Computed values

r2SCAN gives RbAg3Cd(CN)6 in P312 a ρ_calc of 3.15 g cm⁻³, a decomposition energy (negative if stable) of 313 meV/atom and a cohesive energy (E_coh) of 4.78 eV atom⁻¹. rev-vdW-DF2 gives PtGeI6 in R-3 a ρ_calc of 6.26 g cm⁻³ and a decomposition energy (negative if stable) of 76 meV/atom. r2SCAN gives LiFePd2 in Fm-3m a ρ_calc of 8.51 g cm⁻³, a decomposition energy (negative if stable) of 5 meV/atom, a cohesive energy (E_coh) of 3.89 eV atom⁻¹ and a density of states at the Fermi level of 0.60 per eV per atom. r2SCAN+rVV10 gives thallium(III) oxychloride in Pmmn a ρ_calc of 6.78 g cm⁻³, a decomposition energy (negative if stable) of -1 meV/atom and a cohesive energy (E_coh) of 3.06 eV atom⁻¹. r2SCAN predicts that caesium magnesium fluoride in Pm-3m has a ρ_calc of 4.82 g cm⁻³, a decomposition energy (negative if stable) of 48 meV/atom and a cohesive energy (E_coh) of 4.46 eV atom⁻¹. r2SCAN gives Li2ZrTeO6 in R3 a ρ_calc of 5.10 g cm⁻³, a decomposition energy (negative if stable) of -2 meV/atom and a cohesive energy (E_coh) of 5.12 eV atom⁻¹. r2SCAN gives CuCdPd2O4 in P42/mmc a ρ_calc of 8.18 g cm⁻³, a decomposition energy (negative if stable) of 33 meV/atom, a cohesive energy (E_coh) of 3.85 eV atom⁻¹ and a density of states at the Fermi level of 0.21 per eV per atom. r2SCAN+U predicts that manganese monouranate in Imma has a ρ_calc of 7.59 g cm⁻³ and a decomposition energy (negative if stable) of -26 meV/atom. When it is measured, the density is 7.54 g/cm³ (X-ray density).